Task: estimate the r²SCAN result for recoil-free γ-ray resonance absorption by gold-197 in Au$_{2}$SnZn [Pmmn].
Answer: quadrupole splitting (Au) 2.15 mm/s, field gradient Vzz (Au) 17.7 ×10²¹ V/m² and field gradient's asymmetry (Au) 0.98

Task: estimate the r2SCAN with HSE06 band edges result for Cr on Sr's site in cubic SrTiO3 [Pm-3m] (remark: The perfect crystal gains by a distortion that a defect or a carrier set off in another calculation, so it is probably unstable at 0 K, and these numbers are for the undistorted form).
Answer: transition level above valence band (+1/0) 3.12 eV and transition level below conduction band (+1/0) 0.22 eV

Task: estimate the r²SCAN result for recoil-free γ-ray resonance absorption by gold-197 in AgAuLa$_{2}$ [P2$_{1}$/m].
Answer: quadrupole splitting (Au) 1.22 mm/s, field gradient Vzz (Au) 10.5 ×10²¹ V/m² and field gradient's asymmetry (Au) 0.77

Task: estimate the r2SCAN with HSE06 band edges result for a Ti antisite on the Zr site in O$_{9}$Pb$_{3}$Ti$_{2}$Zr [Pmm2] (growth conditions most conducive to defect formation) (remark: Its formation energy is below zero at every Fermi level, so either the crystal takes up this defect in bulk, or a competing phase that would limit it isn't listed).
Answer: formation energy with Fermi level at valence band top (charge 0) -0.31 eV

Q: What does r2SCAN+SOC give for CrSeTe [P3m1]?
A: The magnetic anisotropy constant is -0.17 MJ/m³ and the magnetic anisotropy energy is -0.073 meV per magnetic atom.

Task: estimate the r²SCAN result for Y2Ir2Zn3 [C2/m].
Answer: field gradient Vzz (Ir) 25.1 ×10²¹ V/m², field gradient's asymmetry (Ir) 0.79, quadrupole coupling size (Ir) 494 MHz and highest NQR line (Ir) 272 MHz

Q: What does r2SCAN+SOC give for GeSeSn$_{4}$Te$_{4}$ [R3m] (remark: The undoped crystal's own electrons and holes change the coefficient by 10 μV/K or more up to 10¹⁸ per cm³ at 300 K, up to 10¹⁹ at 600 K and up to 10²⁰ at 900 K, and the second set's often at heavier doping and lower temperature too. Those values, of which some even have their sign reversed, hang on the gap, and on giving electrons and holes the same relaxation time. r2SCAN usually makes a gap too narrow. HSE06 gives these bands a gap of 0.17 eV)?
A: The undoped Seebeck coefficient (900 K) is -21 μV/K.

Task: estimate the HSE06+SOC result for AgSe$_{2}$Y [P2$_{1}$2$_{1}$2$_{1}$].
Answer: undoped Seebeck coefficient (a, 900 K) -517 μV/K, undoped Seebeck coefficient (b, 900 K) 632 μV/K and undoped Seebeck coefficient (c, 900 K) 811 μV/K

Q: What does r2SCAN+rVV10 shifted to the HSE06 gap give for C$_{7}$H$_{7}$NO$_{2}$S [P2$_{1}$/c]?
A: The efficiency of an ideal solar cell 0.5 μm thick by direct absorption is 5.6 %.

Task: estimate the r2SCAN+SOC result for Ni3RhZn [P21/m].
Answer: orbital moments (spins along [1 0 −0.21], Rh) 0.048 μB and orbital moments (spins along b, Rh) 0.036 μB

Task: estimate the r2SCAN+U+rVV10 result for CaCl$_{6}$Mn$_{2}$ [C2/m].
Answer: site moments (Mn) 4.50 μB

Q: What does r2SCAN+SOC give for orthorhombic Sr2Si [Pnma] (remark: The undoped crystal's own electrons and holes change the coefficient by 10 μV/K or more up to 10¹⁸ per cm³ at 600 K and up to 10¹⁹ at 900 K, and the second set's often at heavier doping and lower temperature too. Those values, of which some even have their sign reversed, hang on the gap, and on giving electrons and holes the same relaxation time. r2SCAN usually makes a gap too narrow)?
A: The undoped Seebeck coefficient (a, 300 K) is -157 μV/K and the undoped Seebeck coefficient (b, 300 K) is -383 μV/K.

Task: estimate the r²SCAN result for Ba8ZnGa2 [C2/m].
Answer: field gradient Vzz (Zn) 1.21 ×10²¹ V/m², field gradient's asymmetry (Zn) 0.21, quadrupole coupling size (Zn) 3.56 MHz, highest NQR line (Zn) 1.06 MHz, field gradient Vzz (Ga) -4.13 ×10²¹ V/m² and field gradient's asymmetry (Ga) 0.61

Task: estimate the r2SCAN+rVV10 result for Ge$_{4}$Se$_{3}$Te [R3m].
Answer: rms displacement along one axis at 298 K (Ge) 0.119 Å, rms displacement along one axis at 298 K (Te) 0.098 Å and rms displacement along one axis at 298 K (Se) 0.118 Å

Task: estimate the r²SCAN result for Ir$_{3}$RhSn$_{4}$Sr$_{2}$ [P$\bar{4}$m2].
Answer: field gradient Vzz (Rh) 1.04 ×10²¹ V/m²

Q: What does r²SCAN give for the 197Au Mössbauer spectrum of La2AuGa4Al3 [P-4m2]?
A: The quadrupole splitting (Au) is -1.31 mm/s, the field gradient Vzz (Au) is -12.4 ×10²¹ V/m² and the field gradient's asymmetry (Au) is 0.00.

Task: estimate the r2SCAN+rVV10 result for AuCN [P6mm].
Answer: field gradient Vzz (Au) -66.6 ×10²¹ V/m², field gradient's asymmetry (Au) 0.00, quadrupole coupling size (Au) 880 MHz, highest NQR line (Au) 440 MHz and field gradient Vzz (C) -5.33 ×10²¹ V/m²

Q: What does r2SCAN+SOC give for CrPt9Zn2 [P4/mmm]?
A: The magnetic anisotropy constant is 1.36 MJ/m³ and the magnetic anisotropy energy is 1.5 meV per magnetic atom.

Task: estimate the r²SCAN result for IrSbY [Pnma].
Answer: field gradient's asymmetry (Y) 0.13, field gradient Vzz (Ir) 10.4 ×10²¹ V/m², field gradient's asymmetry (Ir) 0.31, quadrupole coupling size (Ir) 205 MHz and highest NQR line (Ir) 104 MHz

Task: estimate the HSE06+SOC result for n-type carriers in BeS [P6$_{3}$mc].
Answer: Seebeck coefficient at 900 K (doping 1e+18 per cm³) -612 μV/K, Seebeck coefficient at 900 K (doping 1e+19 per cm³) -414 μV/K, Seebeck coefficient at 900 K (doping 1e+20 per cm³) -220 μV/K and Seebeck coefficient at 900 K (doping 1e+21 per cm³) -76 μV/K

Task: estimate the r²SCAN result for a neutral Ir vacancy defect in IrO$_{6}$PdTe [P$\bar{3}$1c] (in the iridium-rich limit) (remark: ends as Pd on Ir's site beside a vacancy of Pd).
Answer: formation energy 2.3 eV

Q: What does HSE06+SOC give for p-type carriers in fluoborite (BF$_{3}$Mg$_{3}$O$_{3}$) (remark: The holes are so heavy that they may hop rather than move in bands, which the calculation assumes)?
A: The Seebeck coefficient at 300 K (doping 1e+18 per cm³) is 916 μV/K, the Seebeck coefficient at 300 K (doping 1e+19 per cm³) is 718 μV/K, the Seebeck coefficient at 300 K (doping 1e+20 per cm³) is 519 μV/K and the Seebeck coefficient at 300 K (doping 1e+21 per cm³) is 319 μV/K.

Task: estimate the HSE result for a Sn atom occupying an In lattice site in stannite-type CuInSe$_{4}$Zn$_{2}$.
Answer: transition level above valence band (+1/0) 1.31 eV and transition level below conduction band (+1/0) 0.13 eV

Q: What does r2SCAN+U give for GdO$_{8}$P$_{2}$V [C2]?
A: The rms displacement along one axis at 0 K (Gd) is 0.034 Å, the rms displacement along one axis at 0 K (V) is 0.038 Å, the rms displacement along one axis at 0 K (P) is 0.039 Å and the rms displacement along one axis at 0 K (O) is 0.056 Å.